Computed values

HSE06-D3//r2SCAN+rVV10 gives acetic acid adsorbed on amorphous SiO2 with 4.1 Si-CH3 per nm² (coverage 0.69 per nm², intact) (remark: not checked against measurements; one small patch, and a learned potential made the glass; at best metastable, as a reacted form is lower in r2SCAN+rVV10) an adsorption energy (negative if bound) of -0.60 eV. ωB97M-V//r2SCAN+rVV10 predicts that AlMe2Cl adsorbed on bare Si(111), with adatoms and rest atoms (2×2) (coverage 0.65 per nm², intact) (remark: the same calculation in r2SCAN+rVV10 missed its lab check; partly dissociated, with a bond stretched by over 18%; counts from the monomer, though the vapour can be largely dimers; at best metastable, as a reacted form is lower in r2SCAN+rVV10) has an adsorption energy (negative if bound) of -1.66 eV. HSE06-D3//r2SCAN+rVV10 gives MgCp2 adsorbed on fluorinated α-Al2O3(0001), with 15.3 bridging F per nm² (coverage 0.73 per nm², intact) (remark: not checked against measurements) an adsorption energy (negative if bound) of -0.51 eV. rev-vdW-DF2//r2SCAN+rVV10 predicts that GeCl4 adsorbed at the fluorinated (-111) face of monoclinic HfO2, 18.3 F per square nanometre (coverage 0.76 per nm², intact) (remark: not checked against measurements; the surface is metastable, as it has a lower form) has an adsorption energy (negative if bound) of -0.36 eV.